Simulation summary

crystal & space group & case & theory & computed band gap [eV] \\
\hline
HfZrCSi & P4/mmm & (110)-oriented surface, 10.0 Å thin film & HSE & 0.00 \\
Ag12SiGeS2O16 & I-4m2 & - & HSE & 0.85 \\
Mg5Y & P4/mmm & (101) surface, 6.7 Å film & HSE & 0.00 \\
platinum monoboride & P-3m1 & (11-20)-oriented surface, 4.6 Å thin film & HISS+SOC & 0.00 \\
TaCo$_{4}$Ga$_{3}$ & I4/mmm & - & PBEsol+DMFT & 0.00 \\
SnGeO$_{4}$ & Pmmm & - & LDA & 0.65 \\
CsPo & P6$_{3}$/mmc & (11-20)-oriented surface, 9.3 Å thin film & HSEsol & 0.00 \\
GaSi2GeC3N & Pm & - & GGA-PBEsol & 2.30 \\
Sn$_{2}$GeSiO$_{8}$ & P2/m & - & QSGW & 4.94 \\
BaLaGe$_{2}$ & Cmcm & - & r²SCAN & 0.00 \\
ZnAu$_2$GeS$_4$ & Pmn2$_1$ & - & HSE & 1.93 \\
ScZrNi2 & Fm-3m & (110) surface, 8.9 Å film & optB86b-vdW & 0.00 \\
TaNi5 & C2/m & (110) surface, 12.8 Å film & vdW-DF3-opt2 & 0.00 \\
Sr$_{2}$Sc$_{2}$O$_{5}$ & C2/m & (010)-oriented surface, 4.1 Å thin film & HISS & 4.60 \\
Y$_{7}$ScO$_{12}$ & Pm & - & DSH & 5.47 \\
LiSn$_{3}$BiTe$_{5}$ & R3m & (11-20)-oriented surface, 6.6 Å thin film & HSE & 0.75 \\
NaIBr$_{3}$ & P-1 & - & GGA-PBEsol & 1.57 \\
SrSO$_{2}$ & Aea2 & - & LAK & 2.66 \\
YbHgSn & P6$_{3}$mc & - & HSEsol & 0.00 \\
La$_{2}$Ag$_{4}$AlCdIn$_{2}$ & P4mm & - & HSE & 0.00 \\
Ca2MgAu & P4/mmm & (110) surface, 7.6 Å film & HSE & 0.00 \\
Co3Al2Si & P4/mmm & (110) surface, 7.9 Å film & HISS & 0.00 \\
Pb5Se4Te & Immm & (001) surface, 10.9 Å film & HSE & 0.48 \\
VRh2Ga & P4/mmm & - & GGA-PBEsol & 0.00 \\
YSiTe3 & P-31m & - & LDA+SOC & 0.53 \\
LiCaGaF$_{6}$ & P312 & (11-20)-oriented surface, 10.2 Å thin film & PBEsol+D3(BJ) & 5.39 \\
Ti$_{2}$NbGe$_{2}$ & P4/mbm & (100)-oriented surface, 6.8 Å thin film & HSEsol & 0.00 \\
Mg3Cd3SeSTe4 & Cm & - & PBEsol+D3(BJ) & 1.06 \\
CsKC$_{2}$ & Pnma & (010)-oriented surface, 11.7 Å thin film & HISS & 3.87 \\
CaLaInGa & F-43m & (110)-oriented surface, 8.0 Å thin film & r²SCAN & 0.00 \\
Mg$_{2}$NiSi & P6$_{3}$/mmc & (11-20)-oriented surface, 4.1 Å thin film & HISS & 0.00 \\
SrPdAuAs$_{2}$ & - & (100) slab, thickness ≈ 9 Å, indices referred to the ordered cell, Cu substituted for the outermost Au & HISS+SOC & 0.00 \\